Computed values

Task: estimate the r2SCAN+rVV10 result for triclinic VTeSe [P1̄, No. 2].
Answer: V 3d contribution to N(E_F) in states per eV per V atom 0.65, Te 5s contribution to N(E_F) in states per eV per Te atom 0.004, Te 5p contribution to N(E_F) in states per eV per Te atom 0.13 and Se 4p contribution to N(E_F) in states per eV per Se atom 0.15